Calculated properties

When Ga5Sb3Se3 (No. 25) is calculated with DFT (r2SCAN), the volume per atom is 28.1 Å³ per atom.
We ran DFT (r2SCAN) on c-BN and found that its a-axis lattice constant is 3.613 Å, its mass per unit volume is 3.494 g/cm^3, its mean nearest-neighbour distance is 1.565 Å, its minimum first-shell coordination distance d_min of B is 1.565 Å and its largest B–ligand distance in the first coordination shell is 1.565 Å. Measurements on it find a = 3.62 Å (cubic) and a density of 3.49 g/cm³ (zincblende, ceramic, sintered compact).
We ran PET-OMat-S (machine-learned potential) on SrPdGa3 (I4mm) and found that its softest optical mode frequency at q = 0 (negative if unstable) is 72.89 1/cm.
When LiMg3La2Pd4 (C222) is calculated with DFT (PBEsol), the average DOS within approximately ±0.4 eV of the Fermi level is 0.489 states/eV per atom, the Hill shear modulus is 18.72 GPa, the aggregate Young's modulus Y (VRH) is 51.55 GPa, the maximum zone-centre phonon frequency ω_max of the modelled cell is 372.4 1/cm, the ΔH_mix relative to Mg2LaPd2 (I4/mmm) and Li2LaPd2 (I4/mmm) is -4.765 meV per atom and the ν_VRH is 0.377.